{"formula": "GeSi₃Ta₂Zr₂", "sg": "Pm, #6", "xc": "PBE", "formation energy from the elements [eV/atom]": -0.4}
{"formula": "Ge₃Ir₆Si₃Zr", "sg": "P6̄m2, #187", "xc": "PET-OMat-S (machine-learned potential)", "formation energy from the elements [eV/atom]": -0.3}